Simulation summary

With PET-OMat-S (machine-learned potential), we obtain for C40 niobium disilicide(0001) (slab thickness = 6.6 Å) a specific surface energy of 1.88 J/m².